- Y2O3 (R-3c), (0001) surface, 10.1 Å film: DFT (PBE) surface energy 1.36 J/m2 [measured: Y2O3 (cubic, Ia-3): mean surface energy 1.66 J/m² (surface enthalpy)]
- Fe$_{2}$Si (I4/mmm, no. 139), (001) surface plane, 17.6 Å slab: DFT-LDA (remark: doubtful: it includes the strain energy of another functional's geometry) surface energy 3.73 J/m2